First-principles data

gas-phase ion-pair formation e⁻ + Sc(OMe)3 → Sc(OMe)2⁺ + OCH3⁻ + e⁻
functional: CCSD(T)//ωB97X-D3(BJ)
remark: not checked against measurements
E_th (thermochemical, 0 K): 9.23 eV

gas-phase dissociative ionization e⁻ + GaMe(NHtBu) → GaMe + NHtBu⁺ (rearranged) + 2 e⁻
functional: CCSD(T)//ωB97X-D3(BJ)
remark: not checked against measurements
E_th (thermochemical, 0 K): 6.95 eV

gas-phase dissociative electron attachment e⁻ + Co(acac)(C4H6) → Co(C4H6)⁻ + acac, acac: acetylacetonato, ligand: butadiene
functional: ωB97M-V//ωB97X-D3(BJ)
remark: not checked against measurements; spin-contaminated; a ground state's spin is unsure
E_th (thermochemical, 0 K): 3.87 eV

gas-phase dissociative electron attachment e⁻ + PH(NEt2)2 → P(NEt2)2⁻ + H
functional: ωB97M-V//ωB97X-D3(BJ)
remark: not checked against measurements
E_th (thermochemical, 0 K): 2.61 eV

gas-phase ion-pair formation e⁻ + SeMe(OtBu) → Se(OtBu)⁻ + CH3⁺ + e⁻
functional: B2GP-PLYP-D3(BJ)//ωB97X-D3(BJ)
remark: not checked against measurements
E_th (thermochemical, 0 K): 10.47 eV

gas-phase dissociative ionization e⁻ + Mo(CO)5(SMe2) → Mo(CO)4(SMe2) + CO⁺ + 2 e⁻
functional: PBE0-D3(BJ)//ωB97X-D3(BJ)
remark: not checked against measurements
E_th (thermochemical, 0 K): 15.61 eV

gas-phase ion-pair formation e⁻ + Te(NMe2)2 → Te(NMe2)⁻ + NMe2⁺ (rearranged) + e⁻
functional: B2GP-PLYP-D3(BJ)//ωB97X-D3(BJ)
remark: not checked against measurements
E_th (thermochemical, 0 K): 5.93 eV

gas-phase dissociative electron attachment e⁻ + VPhCl3 → VCl3 + Ph⁻
functional: PBE0-D3(BJ)//ωB97X-D3(BJ)
remark: not checked against measurements
E_th (thermochemical, 0 K): 1.25 eV

gas-phase ion-pair formation e⁻ + TiEt4 → TiEt3⁺ (rearranged) + C2H5⁻ + e⁻
functional: B2GP-PLYP-D3(BJ)//ωB97X-D3(BJ)
remark: not checked against measurements
E_th (thermochemical, 0 K): 8.30 eV

gas-phase dissociative electron attachment e⁻ + La(NMe2)2(OH) → La(NMe2)(OH) + NMe2⁻
functional: B2GP-PLYP-D3(BJ)//ωB97X-D3(BJ)
remark: not checked against measurements
E_th (thermochemical, 0 K): 2.92 eV

gas-phase dissociative ionization e⁻ + CrO2(OiPr)2 → CrO2(OiPr) + OiPr⁺ (rearranged) + 2 e⁻
functional: B2GP-PLYP-D3(BJ)//ωB97X-D3(BJ)
remark: not checked against measurements; the double hybrid and the other functionals disagree; spin-contaminated
E_th (thermochemical, 0 K): 11.58 eV

NiPr2⁻ + PCl2 fragmentation channel in DEA to gaseous PCl2(NiPr2)
functional: r2SCAN-D4//ωB97X-D3(BJ)
remark: not checked against measurements
E_th (thermochemical, 0 K): 2.11 eV

gas-phase dissociative electron attachment e⁻ + P(iPr)3 → P(iPr)2 + iPr⁻
functional: r2SCAN-D4//ωB97X-D3(BJ)
remark: not checked against measurements
E_th (thermochemical, 0 K): 2.82 eV

the gas-phase dissociative electron attachment e⁻ + CuCp(CO) → Cu(CO) + Cp⁻
functional: CCSD(T)//ωB97X-D3(BJ)
remark: not checked against measurements
E_th (thermochemical, 0 K): 2.49 eV

gas-phase dissociative ionization e⁻ + InH2(SMe) → InH2 + SMe⁺ (rearranged) + 2 e⁻
functional: CCSD(T)//ωB97X-D3(BJ)
remark: not checked against measurements
E_th (thermochemical, 0 K): 11.01 eV

gas-phase dissociative ionization e⁻ + Te(NH2)(NEt2) → Te(NH2)⁺ + NEt2 + 2 e⁻
functional: CCSD(T)//ωB97X-D3(BJ)
remark: not checked against measurements; a ground state's spin is unsure
E_th (thermochemical, 0 K): 10.04 eV

the gas-phase dissociative electron attachment e⁻ + GaCl2(NiPr2) → GaCl(NiPr2)⁻ + Cl
functional: r2SCAN-D4//ωB97X-D3(BJ)
remark: not checked against measurements
E_th (thermochemical, 0 K): 2.12 eV

the gas-phase dissociative ionization e⁻ + BMe2(dmae) → BMe(dmae)⁺ + CH3 + 2 e⁻, dmae: 2-dimethylaminoethoxo
functional: PBE0-D3(BJ)//ωB97X-D3(BJ)
remark: not checked against measurements
E_th (thermochemical, 0 K): 7.73 eV

gas-phase dissociative electron attachment e⁻ + GeH3(NEt2) → GeH2(NEt2) + H⁻
functional: CCSD(T)//ωB97X-D3(BJ)
remark: not checked against measurements
E_th (thermochemical, 0 K): 2.66 eV

gas-phase dissociative electron attachment e⁻ + MoO2(NH2)(iPr-amd) → MoO2(NH2) + iPr-amd⁻, iPr-amd: N,N'-diisopropylacetamidinato
functional: ωB97M-V//ωB97X-D3(BJ)
remark: not checked against measurements
E_th (thermochemical, 0 K): 1.84 eV

the gas-phase dissociative ionization e⁻ + SbCl3(PMe3) → SbCl2(PMe3)⁺ + Cl + 2 e⁻
functional: PBE0-D3(BJ)//ωB97X-D3(BJ)
remark: not checked against measurements
E_th (thermochemical, 0 K): 9.18 eV

gas-phase dissociative electron attachment e⁻ + GeF(hmds) → GeF⁻ + hmds, hmds: bis(trimethylsilyl)amido
functional: PBE0-D3(BJ)//ωB97X-D3(BJ)
remark: not checked against measurements
E_th (thermochemical, 0 K): 2.90 eV

gas-phase dissociative electron attachment e⁻ + SeCl(NEt2) → Se(NEt2)⁻ + Cl
functional: ωB97M-V//ωB97X-D3(BJ)
remark: not checked against measurements
E_th (thermochemical, 0 K): 1.07 eV

the gas-phase ion-pair formation e⁻ + GaMe3(SMe2) → GaMe2(SMe2)⁺ + CH3⁻ + e⁻
functional: CCSD(T)//ωB97X-D3(BJ)
remark: not checked against measurements
E_th (thermochemical, 0 K): 8.21 eV